With r2SCANh, we obtain for Be8Cd7O16Pb (I-4) an average volume per atom of 10.5 Å³/atom.

With r2SCAN, we obtain for NbFeSb (F-43m) a heat of formation of -0.26 eV per atom.